Formula; Space group; Case; Method; Remark; Result
V5S4; I4/m; N substituting for S, 1 in 12; PET-OMat-S (machine-learned potential); -; substitution energy 0.8 eV
cesium tantalum telluride (CsTaTe3); P63/mmc, no. 194; rubidium-for-cesium substitution (RbCs), 1 out of 6; DFT (r2SCAN); doubtful: the cells may differ in a second way, such as a distortion that only some of them made, so their differences needn't come from the stated change; density of states within about 0.4 eV of the Fermi level 0.333 states/eV per atom
yttrium scandium indium nitride (YSc2InN4); I-4m2, no. 119; -; PBE0; -; "computed widest gap near the Fermi level 2.545 eV; computed gap between filled and empty levels 2.545 eV"
Cs2Pd2PtSe4; Fmmm; -; DFT-PBEsol; -; formation energy -0.7 eV per atom
ruthenium niobium vanadium oxide (Ru2NbVO8); Immm, no. 71; -; DFT-PBEsol; -; formation energy -1.8 eV per atom
Ge4H; -; freestanding sheet, outermost H replaced by Cl; DFT-PBE; -; electron affinity 5.9 eV
Ba2FeNbO6; P4/mmm; neutral Ar interstitial, 30-atom cell, from the pure elements; DFT-PBEsol; "not the ground state; doubtful"; formation energy 7.3 eV
SrHBr; P4/nmm, no. 129; -; WC; -; electron effective mass 0.52 electron masses